First-principles data

one N atom replacing one O atom in amorphous In-Zn oxide (In:Zn atomic ratio 1:5), at an O site with original Zn–O bonds of 1.98 and 2.01 Å and In–O bonds of 2.16 and 2.23 Å; DFT-HSE06 (remark: a learned potential made the glass; not checked against measurements, and a related check on crystals missed; one site in one model); energy of reaction of ½N$_2$ with the oxygen vacancy of charge 0 to give a filled site of charge -1 (Fermi level at the bottom of the conduction band, negative if energetically favourable): 0.37 eV; energy of reaction of ½N$_2$ with the oxygen vacancy of charge +2 to give a filled site of charge -1 (Fermi level at the bottom of the conduction band, negative if energetically favourable): 0.27 eV
amorphous InGaZnO$_4$ (quenching rate = 3 K/ps) with one O atom replaced by F, on a threefold-coordinated O site with Ga (1.84, 1.86 Å) and In (2.20 Å) neighbors in the pristine host; HISS (remark: a learned potential made the glass; not checked against measurements; one site in one model); energy of reaction of ½F$_2$ with the oxygen vacancy of charge 0 to give a filled site of charge +1 (Fermi level at the bottom of the conduction band, negative if energetically favourable): -4.15 eV; energy of reaction of ½F$_2$ with the oxygen vacancy of charge +2 to give a filled site of charge +1 (Fermi level at the bottom of the conduction band, negative if energetically favourable): -6.90 eV
one F atom replacing one O atom in amorphous In-Zn oxide (In:Zn atomic ratio 2:1), O site, first coordination shell in the undefected structure: 3 In at 2.05, 2.11, 2.13 Å; HSE06 (relaxed in HSE06) (remark: a learned potential made the glass; not checked against measurements; one site in one model); energy of reaction of ½F$_2$ with the oxygen vacancy of charge 0 to give a filled site of charge +1 (Fermi level at the bottom of the conduction band, negative if energetically favourable): -4.35 eV; energy of reaction of ½F$_2$ with the oxygen vacancy of charge +2 to give a filled site of charge +1 (Fermi level at the bottom of the conduction band, negative if energetically favourable): -4.14 eV
substitutional fluorine impurity (F_O) in amorphous Ga$_2$O$_3$, O site, first coordination shell in the undefected structure: 3 Ga at 1.79, 1.86, 1.98 Å; HSE06 (relaxed in HSE06) (remark: a learned potential made the glass; not checked against measurements; one site in one model); energy of reaction of ½F$_2$ with the oxygen vacancy of charge 0 to give a filled site of charge +1 (Fermi level at the bottom of the conduction band, negative if energetically favourable): -3.13 eV; energy of reaction of ½F$_2$ with the oxygen vacancy of charge +2 to give a filled site of charge +1 (Fermi level at the bottom of the conduction band, negative if energetically favourable): -5.93 eV
one F atom replacing one O atom in amorphous Ga-Zn oxide (Ga:Zn atomic ratio 1:2), oxygen position formerly bound to one gallium (1.85 Å) and three zinc atoms (1.97, 2.02, 2.12 Å); HSE06 (relaxed in HSE06) (remark: a learned potential made the glass; not checked against measurements; one site in one model); energy of reaction of ½F$_2$ with the oxygen vacancy of charge 0 to give a filled site of charge +1 (Fermi level at the bottom of the conduction band, negative if energetically favourable): -4.27 eV; energy of reaction of ½F$_2$ with the oxygen vacancy of charge +2 to give a filled site of charge +1 (Fermi level at the bottom of the conduction band, negative if energetically favourable): -4.92 eV
one Cl atom replacing one O atom in amorphous Ga-Zn oxide (Ga:Zn atomic ratio 1:5), on a threefold-coordinated O site with Ga (1.82, 1.84 Å) and Zn (1.98 Å) neighbors in the pristine host; DFT-r2SCAN (remark: a learned potential made the glass; not checked against measurements; one site in one model); energy of reaction of ½Cl$_2$ with the oxygen vacancy of charge 0 to give a filled site of charge +1 (Fermi level at the bottom of the conduction band, negative if energetically favourable): -2.15 eV; energy of reaction of ½Cl$_2$ with the oxygen vacancy of charge +2 to give a filled site of charge +1 (Fermi level at the bottom of the conduction band, negative if energetically favourable): -1.93 eV
Cl on O's site in amorphous In-Ga-Zn oxide (In:Ga:Zn = 3:1:1), at an O site originally bonded to Ga at 1.83 Å, In at 2.07 Å, In at 2.20 Å; DFT-r2SCAN (remark: a learned potential made the glass; not checked against measurements; one site in one model); energy of reaction of ½Cl$_2$ with the oxygen vacancy of charge 0 to give a filled site of charge +1 (Fermi level at the bottom of the conduction band, negative if energetically favourable): -1.72 eV; energy of reaction of ½Cl$_2$ with the oxygen vacancy of charge +2 to give a filled site of charge +1 (Fermi level at the bottom of the conduction band, negative if energetically favourable): -1.46 eV
substitutional N at the O site in a-InGaZnO with In:Ga:Zn = 1:3:2, on a threefold-coordinated O site with Ga (1.82, 1.83 Å) and Zn (1.99 Å) neighbors in the pristine host; DD-PBE0 (remark: a learned potential made the glass; not checked against measurements, and a related check on crystals missed; one site in one model); energy of reaction of ½N$_2$ with the oxygen vacancy of charge 0 to give a filled site of charge -1 (Fermi level at the bottom of the conduction band, negative if energetically favourable): -0.69 eV; energy of reaction of ½N$_2$ with the oxygen vacancy of charge +2 to give a filled site of charge -1 (Fermi level at the bottom of the conduction band, negative if energetically favourable): -3.46 eV
substitutional N at the O site in a-InGaZnO with In:Ga:Zn = 2:3:1, original O-site coordination: 1 Ga + 2 In at 1.87, 2.12 and 2.14 Å, respectively; HISS (remark: a learned potential made the glass; not checked against measurements, and a related check on crystals missed; one site in one model); energy of reaction of ½N$_2$ with the oxygen vacancy of charge 0 to give a filled site of charge -1 (Fermi level at the bottom of the conduction band, negative if energetically favourable): 0.07 eV; energy of reaction of ½N$_2$ with the oxygen vacancy of charge +2 to give a filled site of charge -1 (Fermi level at the bottom of the conduction band, negative if energetically favourable): -0.57 eV
substitutional Cl at the O site in a-InGaZnO with In:Ga:Zn = 10:1:1, O site originally coordinated by Zn (1.97 Å), two In (2.13 and 2.21 Å) and Ga (2.15 Å); HISS (remark: a learned potential made the glass; not checked against measurements; one site in one model); energy of reaction of ½Cl$_2$ with the oxygen vacancy of charge +2 to give a filled site of charge +1 (Fermi level at the bottom of the conduction band, negative if energetically favourable): -2.04 eV
one N atom replacing one O atom in amorphous In-Ga oxide (In:Ga atomic ratio 3:1), original O-site coordination: 1 Ga + 2 In at 1.82, 2.23 and 2.24 Å, respectively; HSE06 (relaxed in HSE06) (remark: a learned potential made the glass; not checked against measurements, and a related check on crystals missed; one site in one model); energy of reaction of ½N$_2$ with the oxygen vacancy of charge 0 to give a filled site of charge -1 (Fermi level at the bottom of the conduction band, negative if energetically favourable): 0.47 eV; energy of reaction of ½N$_2$ with the oxygen vacancy of charge +2 to give a filled site of charge -1 (Fermi level at the bottom of the conduction band, negative if energetically favourable): 0.30 eV
one N atom replacing one O atom in amorphous Ga-Zn oxide (Ga:Zn atomic ratio 5:1), O site, first coordination shell in the undefected structure: 3 Ga at 1.84, 1.92, 1.96 Å; DFT-HSE06 (remark: a learned potential made the glass; not checked against measurements, and a related check on crystals missed; one site in one model); energy of reaction of ½N$_2$ with the oxygen vacancy of charge 0 to give a filled site of charge -1 (Fermi level at the bottom of the conduction band, negative if energetically favourable): -1.01 eV; energy of reaction of ½N$_2$ with the oxygen vacancy of charge +2 to give a filled site of charge -1 (Fermi level at the bottom of the conduction band, negative if energetically favourable): -1.30 eV